Simulation summary

DFT-PBEsol gives PtCo3SnS2 (R-3m) (+1.6% uniaxial strain along [0001], other dimensions held) a mean nearest-neighbor separation of 2.282 Å, a shortest Co nearest-neighbour distance of 2.142 Å and a longest Co–neighbour distance in the first coordination sphere of 2.142 Å. DFT-PBE gives WMo2Si6 (C222) (-4.5% biaxial strain in the (001) plane, other dimensions held) a mean nearest-neighbor separation of 2.517 Å, a shortest Mo nearest-neighbour distance of 2.534 Å and a longest Mo–neighbour distance in the first coordination sphere of 2.569 Å. DFT-PBEsol gives rhombohedral CdTi2SnO6 (R3) (+1.8% shear, axes [0001] and [11-20]) a mean nearest-neighbor separation of 1.963 Å, a shortest Ti nearest-neighbour distance of 1.885 Å and a longest Ti–neighbour distance in the first coordination sphere of 2.095 Å. DFT-PBEsol gives tetragonal MgSnS2 (P4/mmm) (using the MgPbS2 cell parameters) a mean nearest-neighbor separation of 2.809 Å and an average of the 6 shortest interatomic distances from the Sn site of 2.812 Å. DFT-PBEsol predicts that SnC (P63mc) (+1.5% shear strain between [1-100] and [11-20]) has a mean nearest-neighbor separation of 2.175 Å, a shortest C nearest-neighbour distance of 2.174 Å and a longest C–neighbour distance in the first coordination sphere of 2.184 Å. DFT-r2SCAN predicts that monoclinic Pd2Ni2GeSi3 (Pm) (+1.5% biaxial strain parallel to (010), zero out-of-plane strain) has a mean nearest-neighbor separation of 2.380 Å, a shortest Ge nearest-neighbour distance of 2.427 Å and a longest Ge–neighbour distance in the first coordination sphere of 2.780 Å. DFT-PBE gives a free-standing 2D crystal of TiSSe (in-plane εxx = εyy = +2.4%) a mean nearest-neighbor separation of 2.487 Å, a height difference Δz between the highest and lowest atoms of 2.891 Å, a shortest S nearest-neighbour distance of 2.430 Å and a longest S–neighbour distance in the first coordination sphere of 2.430 Å. DFT-PBE gives monoclinic CoNi3Si8 (C2/m) (+2.4% shear, axes [010] and [100]) a mean nearest-neighbor separation of 2.322 Å, a shortest Ni nearest-neighbour distance of 2.327 Å and a longest Ni–neighbour distance in the first coordination sphere of 2.367 Å. DFT-PBE predicts that a free-standing 2D crystal of ordered W0.5Mo0.5S2 (in-plane εxx = εyy = -0.5%) has a mean nearest-neighbor separation of 2.411 Å, a height difference Δz between the highest and lowest atoms of 3.146 Å, a shortest S nearest-neighbour distance of 2.408 Å and a longest S–neighbour distance in the first coordination sphere of 2.417 Å. DFT-PBE predicts that marcasite-type RuTe2 (Pnnm) (+3.6% axial strain along [100] at fixed cross-section) has a mean nearest-neighbor separation of 2.685 Å, a shortest Te nearest-neighbour distance of 2.685 Å and a longest Te–neighbour distance in the first coordination sphere of 3.001 Å. DFT-PBE gives cubic BaZrO3 (Pm-3m) (using the PbZrO3 cell parameters) a mean nearest-neighbor separation of 2.268 Å and an average of the 12 shortest interatomic distances from the Ba site of 2.963 Å. rev-vdW-DF2 predicts that monoclinic Zr2TiMoS8 (P2/m) (using the Zr2TiMoSe8 cell parameters) has a mean nearest-neighbor separation of 2.489 Å and an average of the 3 shortest interatomic distances from the S site of 2.523 Å. DFT-PBEsol predicts that a free-standing 2D crystal of Sb (in-plane εxx = εyy = +1%) has a mean nearest-neighbor separation of 2.823 Å, a height difference Δz between the highest and lowest atoms of 2.793 Å, a shortest Sb nearest-neighbour distance of 2.823 Å and a longest Sb–neighbour distance in the first coordination sphere of 2.928 Å. DFT-r2SCAN gives tetragonal NaLaTi2O6 (P4/mmm) (using the NaLaZr2O6 cell parameters) a mean nearest-neighbor separation of 2.214 Å and an average of the 6 shortest interatomic distances from the Ti site of 2.067 Å. DFT (LDA) predicts that BaSrZr2O6 (Fm-3m) (-2.4% biaxial strain in the (001) plane, other dimensions held) has a mean nearest-neighbor separation of 2.190 Å, a shortest Ba nearest-neighbour distance of 2.848 Å and a longest Ba–neighbour distance in the first coordination sphere of 2.883 Å. DFT-r2SCAN predicts that orthorhombic Pd2As (Cmc2_1) (+1.5% biaxial strain parallel to (001), zero out-of-plane strain) has a mean nearest-neighbor separation of 2.501 Å, a shortest As nearest-neighbour distance of 2.484 Å and a longest As–neighbour distance in the first coordination sphere of 3.044 Å. DFT-PBE gives a free-standing 2D crystal of Hf2TiS5Se a mean nearest-neighbor separation of 2.500 Å, a height difference Δz between the highest and lowest atoms of 3.075 Å, a lattice parameter a of 3.598 Å, a cell parameter along the b axis of 18.66 Å and an average of the 6 shortest interatomic distances from the Ti site of 2.483 Å. DFT-r2SCAN gives rhombohedral RuIr (R-3m) (+3.6% shear, axes [0001] and [1-100]) a mean nearest-neighbor separation of 2.679 Å, a shortest Ir nearest-neighbour distance of 2.679 Å and a longest Ir–neighbour distance in the first coordination sphere of 2.747 Å. DFT-PBE gives tetragonal Li2ZnSnS4 (I-42m) (+1.5% axial strain along [100] at fixed cross-section) a mean nearest-neighbor separation of 2.406 Å, a shortest Sn nearest-neighbour distance of 2.442 Å and a longest Sn–neighbour distance in the first coordination sphere of 2.442 Å. DFT-r2SCAN gives orthorhombic RuP2 (Pnnm) (using the RuAs2 cell parameters) a mean nearest-neighbor separation of 2.415 Å and an average of the 4 shortest interatomic distances from the P site of 2.458 Å. DFT-PBEsol predicts that a free-standing 2D crystal of WSeO6 has a mean nearest-neighbor separation of 1.756 Å, a height difference Δz between the highest and lowest atoms of 6.658 Å, a lattice parameter a of 3.631 Å, a cell parameter along the b axis of 3.753 Å and an average of the 5 shortest interatomic distances from the Se site of 1.900 Å. DFT-PBEsol predicts that orthorhombic ordered TiGa0.5Al0.5 (Cmmm) (+1.5% biaxial strain parallel to (100), zero out-of-plane strain) has a mean nearest-neighbor separation of 2.783 Å, a shortest Ga nearest-neighbour distance of 2.783 Å and a longest Ga–neighbour distance in the first coordination sphere of 2.841 Å. DFT-r2SCAN predicts that rhombohedral Cs2ZrBr3I3 (R3m) (+3% biaxial strain parallel to (0001), zero out-of-plane strain) has a mean nearest-neighbor separation of 3.032 Å, a shortest I nearest-neighbour distance of 2.904 Å and a longest I–neighbour distance in the first coordination sphere of 2.904 Å. DFT-PBEsol predicts that a free-standing 2D crystal of MoSeTe (in-plane εxx = εyy = +4.8%) has a mean nearest-neighbor separation of 2.623 Å, a height difference Δz between the highest and lowest atoms of 3.360 Å, a shortest Se nearest-neighbour distance of 2.570 Å and a longest Se–neighbour distance in the first coordination sphere of 2.570 Å.